DFT results

Formula  Space group  Functional  Result
CdCePd  P-62m  PET-OMat-S (machine-learned potential)  energy of formation -0.6 eV per atom
Sn2CdZnO4  No. 123  revTPSS  calculated band gap 0.0 eV
Pd4S  No. 114  SCAN  density of states within about 0.2 eV of the Fermi level 0.507 states/eV per atom
LiY3Pd2Cd2  No. 166  PET-OMat-S (machine-learned potential)  elastic constant C44 19.58 GPa